DFT results

| Crystal | Symmetry | Case | Method | Remark | Result |
|---|---|---|---|---|---|
| AlB2-type VB$_2$ | - | -1.6% uniaxial strain along [1-100] | PBEsol | without LO-TO splitting | top optical phonon 978 cm-1 |
| tetragonal Fe$_2$CoNi$_2$ | I4mm, #107 | - | PBEsol | - | lattice constant a 2.455 Å; lattice constant c 17.77 Å; density 8.937 g/cm³; mean distance to the nearest neighbour 2.451 Å |
| Pd3Cu3Sb2 | Pmm2 | - | LDA | - | energy of formation -0.21 eV/atom |
| rhombohedral RuCo | R$\bar{3}$m, #166 | - | PBEsol | not the ground state | energy of formation 0.20 eV/atom |